Compound; Space group; Method; Formation enthalpy [eV atom⁻¹]
BaAgI₂Br; C2, no. 5; PBEsol+D3(BJ); -1.6